Calculated properties

GGA-PBEsol gives MgZn4S3Se2 (space group Imm2) a calculated lowest direct bandgap of 1.806 eV. PET-MAD-S 1.6+D3(BJ) (machine-learned potential) gives C4H8N2O2Se (space group P-1, No. 2) (-1% equibiaxial strain in (010)) a cell volume per atom of 9.6 Å3/atom. r²SCAN gives Ta2NbW8 (space group C2/m) (at 6 GPa) a unit cell dimension a of 16.23 angstrom, a cell parameter along the b axis of 3.174 angstrom, a c lattice constant of 7.126 angstrom, a ρ of 18.07 g/cc and an avg. NN distance r_NN of 2.738 angstrom. PET-OMat-S (machine-learned potential) predicts that NbNi4Co (space group F-43m) has a minimum optical phonon frequency ω_min at the Γ point (imaginary modes negative) of 62.74 cm⁻¹. DFT-LDA gives C4Br4S3 (space group P-1, No. 2) (external pressure of 3 GPa) a calculated E_gap of 1.05 eV. GGA-PBEsol gives AgYTe2 (space group I-42d) a ΔE_f of -0.67 eV atom⁻¹. GGA-PBEsol gives the lutetium scandium silicide LuScSi (space group I4/mmm, No. 139) a calculated E_gap of 0.00 eV. GGA-PBEsol predicts that the potassium barium mercury antimonide KBaHgSb (space group F-43m, No. 216) has a cell volume per atom of 34.1 Å3/atom. PET-OMat-S (machine-learned potential) gives WCrNi intermetallic (space group Imma, No. 74) a ΔE_f of 0.05 eV atom⁻¹. HSE gives the rhodium palladium arsenide RhPdAs (space group P4/nmm, No. 129) an electronic DOS in a window of about ±0.2 eV centered on the Fermi energy of 0.127 states/eV per atom, a modulus of rigidity (Hill average) of 49.01 GPa, a Young's modulus E in the Hill approximation of 134.3 GPa, an elastic tensor component C11 of 230.8 GPa, an elastic tensor component C12 of 135.6 GPa and an elastic tensor component C13 of 127.2 GPa. HSE predicts that InHOSe (space group P21/m) has a calculated lowest direct bandgap of 1.773 eV. optB88-vdW gives the copper zirconium fluoride CuZrF6 (space group I4/m, No. 87) a total magnetic moment per atom of 0.12 Bohr magnetons per atom.